Calculated properties

Q: What does r2SCAN+D3(BJ) give for Mo3 Se8 Ta1 (space group No. 8)?
A: The a-axis lattice constant is 12.91 Å, the b-axis lattice constant is 3.349 Å, the lattice constant c is 11.61 Å, the density is 7.362 g cm⁻³, the average nearest-neighbor distance is 2.532 Å and the angle β between the conventional lattice vectors a and c is 98.62 deg.

Task: estimate the LDA result for Fe3NiB2 (space group Fmm2).
Answer: a-axis lattice constant 4.092 Å, b-axis lattice constant 6.929 Å, lattice constant c 7.033 Å, density 8.255 g cm⁻³, average nearest-neighbor distance 2.088 Å and shortest interatomic contact 2.046 Å